1. a-InGaZnO$_{4}$ model prepared by cooling at 3 K/ps, Ga atom (bonded to 4 O; 2.73 Å from the defect) at interstitial H (charge -1; as H on metal; nearest metals Zn at 1.8 Å, In at 2.0 Å, In at 2.4 Å, Ga at 2.7 Å and Ga at 2.7 Å): LAK on r2SCAN geometries (remark: such values missed their lab check; a learned potential made the glass; usually not the lowest form at this charge) quadrupole interaction constant C_Q of the ⁷¹Ga nucleus 10.3 MHz
2. amorphous 10:1:1 indium-gallium-zinc oxide, Ga atom (bonded to 4 O; 3.11 Å from the defect) at an O vacancy holding one H (charge +1; as H on metal; the missing O was bonded to 4 In; nearest metals In at 2.0 Å, In at 2.3 Å, In at 2.6 Å, In at 2.7 Å and Ga at 3.4 Å): HSE06 on r2SCAN geometries (remark: such values missed their lab check; a learned potential made the glass; the sign means little, as η is near 1) quadrupole interaction constant C_Q of the ⁷¹Ga nucleus -10.5 MHz